| formula | symmetry | method | energy above the ground-state hull [meV per atom] | cohesive energy (E_coh) [eV/atom] | calculated density [g/cm3] |
|---|---|---|---|---|---|
| KPdRhF6 | Imma, no. 74 | r2SCAN | 29 | 3.70 | 4.17 |